Task: estimate the GGA-PBEsol result for ordered TiGa0.5Al1.5 (space group R-3m).
Answer: calculated energy gap 0.00 eV

Q: What does MACE-MPA-0 (machine-learned potential) give for SrLaVO4 (space group I4mm)?
A: The volume is 13.9 Å^3/atom.